Q: What does r2SCAN give for an In atom (neighbours O at 2.05, 2.06, 2.13 and 2.39 Å; H at 1.91 Å; nearest metal Zn at 3.17 Å; 1.86 Å from the defect) at an O vacancy holding one H (charge +1; as H on metal; the missing O was bonded to 3 In and 1 Ga; nearest metals In at 1.9 Å, In at 2.1 Å, Ga at 2.4 Å, In at 2.4 Å and Ga at 3.3 Å) in amorphous InGaZnO4 (remark: not checked against measurements; a learned potential made the glass; includes a lasting rearrangement of the glass; without the cell's charged background, about 0.2 eV higher per unit of positive charge; with the core hole its sign may differ)?
A: The initial-state In 1s core-level binding energy shift relative to the In average in the defect-free film is 0.45 eV and the In 1s binding energy shift in the initial-state approximation, relative to the same atom without the defect is 0.56 eV.